Computed values

We ran PET-OMAD-S (machine-learned potential) on LaBi₂O₄Br in P4/mmm (+1.6% strain along the [100] axis, no transverse cell relaxation) and found that its strain energy per atom is 2.212 meV/atom and its longitudinal stress in uniaxial tension (+) or compression (−) is 2.047 GPa.
When MgCd3SeTe3 in P3m1 (+1.5% uniaxial strain along [11-20], other dimensions held) is calculated with PBEsol, the strain energy per atom is 1.344 meV/atom and the longitudinal stress in uniaxial tension (+) or compression (−) is 0.878 GPa.
We ran CHGNet 0.3.0 (machine-learned potential) on ErPtBi in F-43m (+2% biaxial strain in the (001) plane) and found that its strain energy per atom is 4.220 meV/atom and its average in-plane stress (σxx + σyy)/2 (tensile > 0) is 1.400 GPa.
When InSbS₄ in P2/m (uniaxial strain ε = -1% along [010]) is calculated with r2SCAN+D3(BJ), the strain energy per atom is 0.850 meV/atom and the longitudinal stress in uniaxial tension (+) or compression (−) is -1.198 GPa.